Computed values

| Compound | Symmetry | Method | Density of states within about 0.2 eV of the Fermi level [states/eV per atom] |
|---|---|---|---|
| TiRh2Al5 | Cm | DFT (LDA) | 0.533 |